| crystal | symmetry | case | observed | method | remark | me* [mₑ] |
|---|---|---|---|---|---|---|
| La₂ScGaO₆ | #14 | - | - | PBEsol | doubtful | 1.60 |
| InGaAlP₃ | #156 | (0001) in-plane biaxial strain of +2% | - | PBE | - | 0.13 |
| Ga₄TeSeS₂ | #6 | - | - | rSCAN | doubtful | 0.35 |
| β-Si₃N₄ | - | ε = +1.5% along [0001], all other strain components zero | Si3N4 (amorphous): electron mass = 0.5 m_e (film, approximate value) | GFN1-xTB (tight binding) | - | 1.32 |
| Li₂VNbO₆ | #225 | - | - | PBEsol | doubtful | 0.38 |
| AlNO₄ | #152 | +3% [0001]/[1-100] shear strain | - | r2SCAN | - | 0.58 |
| alpha-BeCl₂ | - | (100) in-plane biaxial strain of -1% | - | LDA | - | 0.37 |
| ordered W₀.₂₅Mo₀.₇₅Te₂ | #25 | +1.6% (010) biaxial strain, out-of-plane dimension fixed | - | TASK | - | 0.77 |